Computed values

LDA predicts that PtP2O2 (R-3m) has a N(E) within ~0.2 eV of EF of 0.244 states/eV per atom.
r2SCAN+rVV10 gives magnesium metal (I4/mmm, No. 139) a N(E) within ~0.2 eV of EF of 0.385 states/eV per atom, an average vF of 10.62 10⁵ m/s, a C11 of 35.39 GPa, a C12 of 43.68 GPa, a C13 of 37.42 GPa and a C33 of 54.85 GPa.
r²SCAN gives MnCo2Zn3 (Cmmm) a N(E) within ~0.2 eV of EF of 0.485 states/eV per atom, a near-EF spin polarization of -50.30 % and a max. atomic spin moment ms of 3.449 Bohr magnetons.
GGA-PBEsol predicts that Nb2PdSe4 (C2/m, No. 12) has a N(E) within ~0.2 eV of EF of 0.580 states/eV per atom, a polycrystalline shear modulus in the Voigt-Reuss-Hill approximation of 36.81 GPa, a VRH-averaged elastic modulus E of 98.03 GPa, a Poisson's ratio (Voigt–Reuss–Hill average) of 0.332, an isotropic aggregate VP of 4.408 km/s and a transverse acoustic velocity vT in polycrystalline form of 2.212 km/s.
GGA-PBEsol gives CuZr (Pm-3m, No. 221) (under uniaxial strain of +3% in the [111] direction) a N(E) within ~0.2 eV of EF of 1.367 states/eV per atom, an average vF of 3.005 10⁵ m/s, a strain-induced change in total energy of 5.047 meV atom⁻¹ and a uniaxial tensile stress (negative in compression) of 3.301 GPa.
LDA+U gives FeZnPb2O6 (R3, No. 146) a N(E) within ~0.2 eV of EF of 0.198 states/eV per atom, a near-EF spin polarization of -70.90 % and a max. atomic spin moment ms of 4.135 Bohr magnetons.
r2SCAN+SOC predicts that Ba3Zn2Sn2Pb2 (Cm, No. 8) has a N(E) within ~0.2 eV of EF of 0.245 states/eV per atom.
SG4 gives ScNb3C2P2 (P3m1, No. 156) (under uniaxial strain of +1% in the [1-100] direction) a N(E) within ~0.2 eV of EF of 0.229 states/eV per atom.
r2SCAN-L gives ordered Zr0.5Hf0.5Ga2 (P6/mmm, No. 191) a N(E) within ~0.2 eV of EF of 0.181 states/eV per atom.
r²SCAN gives HfSnPtSe6 (P3m1, No. 156) (lattice parameters set to HfSnPtS6 values) a N(E) within ~0.2 eV of EF of 0.075 states/eV per atom.
LDA gives In4Pb (P-3m1, No. 164) a N(E) within ~0.2 eV of EF of 0.431 states/eV per atom.
GGA-PBEsol predicts that Ti3MoAl2 (Cmmm, No. 65) (lattice parameters set to Ti3MoGa2 values) has a N(E) within ~0.2 eV of EF of 0.482 states/eV per atom, a polycrystalline shear modulus in the Voigt-Reuss-Hill approximation of 60.97 GPa, a VRH-averaged elastic modulus E of 161.8 GPa, a Poisson's ratio (Voigt–Reuss–Hill average) of 0.327, an isotropic aggregate VP of 6.669 km/s and a transverse acoustic velocity vT in polycrystalline form of 3.382 km/s.
r²SCAN predicts that La2Rh3Al (R-3m, No. 166) has a N(E) within ~0.2 eV of EF of 0.371 states/eV per atom, a polycrystalline shear modulus in the Voigt-Reuss-Hill approximation of 41.99 GPa, a VRH-averaged elastic modulus E of 112.5 GPa, a C11 of 186.7 GPa, a C12 of 54.32 GPa and a C13 of 88.30 GPa.
HSE06 predicts that Nd2MnIr4As3 (P-4m2, No. 115) has a N(E) within ~0.2 eV of EF of 0.305 states/eV per atom, a near-EF spin polarization of 1.78 % and a max. atomic spin moment ms of 4.045 Bohr magnetons.
GGA-PBEsol predicts that Bi2RuNiO6 (P4/mmm, No. 123) has a N(E) within ~0.2 eV of EF of 0.536 states/eV per atom, a near-EF spin polarization of -20.64 % and a max. atomic spin moment ms of 1.051 Bohr magnetons.
GGA-PBEsol gives ScFeC2 (Amm2, No. 38) ((001)-plane biaxial strain: -0.8%) a N(E) within ~0.2 eV of EF of 0.551 states/eV per atom, an average vF of 2.296 10⁵ m/s, a near-EF spin polarization of -26.17 %, a max. atomic spin moment ms of 0.788 Bohr magnetons, an E_MAE (easy axis > 0) of 0.002 meV atom⁻¹ and a MAE per unit volume (positive for easy-axis anisotropy) of 0.030 MJ/m³.
rev-vdW-DF2 gives Tl2RhF6 (Fm-3m, No. 225) a N(E) within ~0.2 eV of EF of 0.774 states/eV per atom, a near-EF spin polarization of -85.36 % and a max. atomic spin moment ms of 0.589 Bohr magnetons.
r²SCAN predicts that Ba2Pt4GeSb3 (P-4m2, No. 115) ((110)-plane biaxial strain: +1.6%) (remark: doubtful) has a N(E) within ~0.2 eV of EF of 0.542 states/eV per atom.
HSE06 predicts that Ta5C3As2 (R-3m) (on the lattice of Ta5C3P2) has a N(E) within ~0.2 eV of EF of 0.264 states/eV per atom.
GGA-PBEsol gives titanium tritelluride (P4/mmm, No. 123) a N(E) within ~0.2 eV of EF of 0.950 states/eV per atom, an average vF of 4.395 10⁵ m/s, a near-EF spin polarization of 62.44 % and a max. atomic spin moment ms of 1.497 Bohr magnetons.
HSE06 gives ZrHg2Sb (I-4m2) a N(E) within ~0.2 eV of EF of 0.389 states/eV per atom and an average vF of 5.700 10⁵ m/s.
r2SCAN-L predicts that Mg4CuGa (I422, No. 97) ((110)-plane biaxial strain: +0.8%) has a N(E) within ~0.2 eV of EF of 0.359 states/eV per atom.
LDA predicts that YPd2Zn (Pmma, No. 51) (lattice parameters set to YNi2Zn values) has a N(E) within ~0.2 eV of EF of 0.492 states/eV per atom.
LDA predicts that Ti5MoSi2 (P-4m2, No. 115) has a N(E) within ~0.2 eV of EF of 1.399 states/eV per atom.